Calculated properties

Crystal, Symmetry, System, Method, Remark, ⁹¹Zr anisotropic hyperfine coupling constant b (A∥ = a + 2b) [MHz]
monoclinic ZrO₂, P2₁/c, "(C_O + N_O) complex, charge 0, spin 1/2, on the O site with 4 Zr at a mean 2.21 Å and the O site with 3 Zr at a mean 2.09 Å, about C1 symmetry, nucleus: Zr with 5 O at 2.05 to 2.20 Å, 1 N at 2.11 Å and 1 C at 2.17 Å, 2.11 Å from the atom with the most spin", r²SCAN on HSE06 geometries, this charge is never the stable one; the isotropic part lacks core polarization; in a test radical the isotropic part was over 25% off the all-electron value, 0.64